Simulation summary

r2SCAN+rVV10 with HSE06 band edges predicts that the orthorhombic CrSBr(001)/TiO$_2$(101) (P4$_2$/mnm) interface has a valence band offset of CrSBr with respect to TiO$_2$ of -0.115 eV and a conduction band offset of CrSBr with respect to TiO$_2$ of -1.76 eV.

r2SCAN+rVV10 predicts that orthorhombic Ca$_2$SnO$_4$(010) on top of hexagonal GaN(0001)A has a work per unit area to separate the interface into two free surfaces of 2.72 J m-2, a minimum interfacial distance of 1.88 Å and a dipole-induced potential shift at the interface of -1.07 eV.

r2SCAN+rVV10 predicts that tetragonal SnO$_2$(110) on top of cubic CdSe(110) has a work per unit area to separate the interface into two free surfaces of 0.492 J m-2, a minimum interfacial distance of 2.23 Å and a dipole-induced potential shift at the interface of 0.773 eV.

a learned potential, on a structure that it relaxed and DFT didn't gives alpha-NaFeO2-type SrHfN$_2$ (space group R$\bar{3}$m) (partner: Mg(0001), face: (0 0 1)) a ML force field W$_{adh}$ for the interface with Mg(0001) (MLFF-optimised structure, not re-optimised by DFT) of 0.58 J m-2.